First-principles data

cubic Os2WAl intermetallic (Fm-3m), (221) facet by r2SCAN+rVV10 -> surface energy γ 2.86 J/m2
monoclinic yttrium carbide (Y3C2) (C2/m), (40-1) facet by r2SCAN meta-GGA -> E_vac − EF 2.94 eV